First-principles data

| compound | functional | remark | result |
|---|---|---|---|
| Mn₂Ga₂S₅ homobilayer | r²SCAN+rVV10 | this method failed a lab check: work of separation | work of separation 0.267 J m⁻² |
| HfRh₃ contact to 6H-SiC(000-1) | DFT-r2SCAN | - | interfacial energy σ 0.96 J m⁻² |